Simulation summary

r²SCAN run on Zr-for-Ru substitution in amorphous Ru50Ta50, average over sites (remark: this method missed its lab check; a learned potential made the glass; some hops differ from the host atom's; only 2 sites gave a value; sites were chosen for an easy hop of the host's atom) finished: activation energy of the vacancy hop relative to Ru's own (barrier difference less binding) = -0.98 eV
RPBE on r2SCAN geometries run on Al on Ru's site in amorphous Ru50Zr50, mean over sites (remark: the same calculation in r2SCAN missed its lab check; a learned potential made the glass; some hops differ from the host atom's; sites were chosen for an easy hop of the host's atom) finished: activation energy of the vacancy hop relative to Ru's own (barrier difference less binding) = 0.46 eV
r²SCAN run on Ti-for-Ru substitution in amorphous Ru80P20, average over sites (remark: this method missed its lab check; a learned potential made the glass; sites were chosen for an easy hop of the host's atom) finished: activation energy of the vacancy hop relative to Ru's own (barrier difference less binding) = -0.79 eV
r²SCAN run on Rh-for-Ru substitution in amorphous Ru70Ta30, average over sites (remark: this method missed its lab check; a learned potential made the glass; sites were chosen for an easy hop of the host's atom) finished: activation energy of the vacancy hop relative to Ru's own (barrier difference less binding) = -0.16 eV
RPBE on r2SCAN geometries run on W-for-Ru substitution in amorphous Ru70Ta30, average over sites (remark: the same calculation in r2SCAN missed its lab check; a learned potential made the glass; some hops don't start from their lowest state; sites were chosen for an easy hop of the host's atom) finished: activation energy of the vacancy hop relative to Ru's own (barrier difference less binding) = -0.23 eV
PBEsol on r2SCAN geometries run on Al-for-Ru substitution in amorphous Ru80P20, average over sites (remark: the same calculation in r2SCAN missed its lab check; a learned potential made the glass; sites were chosen for an easy hop of the host's atom) finished: activation energy of the vacancy hop relative to Ru's own (barrier difference less binding) = -0.77 eV
RPBE on r2SCAN geometries run on Rh-for-Ru substitution in amorphous Ru50Zr50, average over sites (remark: the same calculation in r2SCAN missed its lab check; a learned potential made the glass; sites were chosen for an easy hop of the host's atom) finished: activation energy of the vacancy hop relative to Ru's own (barrier difference less binding) = -0.08 eV
PBEsol on r2SCAN geometries run on Li on Ru's site in amorphous Ru50Ta50, mean over sites (remark: the same calculation in r2SCAN missed its lab check; a learned potential made the glass; only 1 site gave a value; sites were chosen for an easy hop of the host's atom) finished: activation energy of the vacancy hop relative to Ru's own (barrier difference less binding) = -0.51 eV